Simulation summary

1. Hf/N-terminated HfN(100) with adsorbed CH₃CH₂CH₂: rev-vdW-DF2 (remark: this method missed its lab check; the program warned about an electronic state) E_f (vs. CH₄(g), H₂(g)) 1.19 eV
2. antipolar orthorhombic (Pbca) Hf0.5Zr0.5O2 with Y on 12.5% of the cation sites and Ta on 12.5% of the cation sites, stress-free, one quasi-random Hf12Zr12Y4Ta4O64 cell: r²SCAN+rVV10 (remark: not checked against measurements) shortest pseudocubic lattice parameter 5.030 Å, intermediate pseudo-cubic cell parameter 5.086 Å, long-axis lattice parameter of the pseudocubic cell 5.245 Å
3. bare Cu(111) versus bare amorphous HfO2, initial uptake of tetrakis(ethylmethylamido)hafnium with no inhibitor, precursor at 10 Pa: transition-state theory on r²SCAN+rVV10 (no better than guessing on published processes) (remark: this method missed its lab check on sticking probabilities; first steps on ideal surfaces, not a film's selectivity; one patch of a glass that a learned potential made; this approach missed its lab check on selectivity; uptake on Cu(111) may be too high; uptake on bare HfO2 may be too high) log10 of the uptake rate on Cu(111) over that on bare HfO2 (150 °C) 0.0, log10 of the uptake rate on Cu(111) over that on bare HfO2 (250 °C) 0.0, log10 of the uptake rate on Cu(111) over that on bare HfO2 (350 °C) 0.0
4. gas-phase reaction Al(N(CH3)2)(C2H5)2 → AlH(N(CH3)2)(C2H5) + C2H4: rev-vdW-DF2//PBE0-D3(BJ) (remark: the same calculation in ωB97M-V missed its lab check on main-group barriers) activation enthalpy at 298 K (one step) 137.4 kJ/mol
5. bare Cu(111), Si atom (bonded to 3 H and N, and to 2 Cu of the surface) of intact adsorbed SiH3(NiPr2), coverage 1.14 per nm²: r²SCAN on r²SCAN+rVV10 geometries (remark: at best metastable, as a reacted form is lower) ground-state Bader charge of Si 2.35 e, Si Bader charge (core-hole state, incl. hole charge) 1.34 e, Bader electron gain ΔN of the adsorbate in response to core ionization (overestimates the transferred charge) 0.97
6. Ni/Si-terminated NiSi(111) with one Si atom 4.9 Å below the surface replaced by Sc, axes b < a < c: rev-vdW-DF2 (remark: this method missed its lab check on pure metals) Sc-for-Si substitution energy vs. solid scandium and silicon 0.05 eV
7. the gas-phase reaction ZrF4 + H2S → ZrF3(SH) + HF: transition-state theory on ωB97M(2)//PBE0-D3(BJ) (remark: not checked against measurements; the saddle lies below the separated products; the barrier from the reactants' complex may be much higher) log10(k′/s⁻¹), with k′ the pseudo-first-order rate constant at 100 Pa co-reactant and 200 °C -3.2, log10(k′/s⁻¹), with k′ the pseudo-first-order rate constant at 100 Pa co-reactant and 300 °C -2.1, log10(k′/s⁻¹), with k′ the pseudo-first-order rate constant at 100 Pa co-reactant and 400 °C -1.3
8. clean (0001) facet of Co, reaction Mo(NMe2)4 → C8H23MoN4* + H* (by C-H scission; Mo(NMe2)4 = tetrakis(dimethylamido)molybdenum), 0.84 nm² cell: optB88-vdW//r²SCAN+rVV10 (remark: r2SCAN+rVV10 missed its lab check on barriers; crowded by its periodic images) energy barrier with respect to the adsorbed state 0.71 eV, ETS relative to the separated reactants -1.99 eV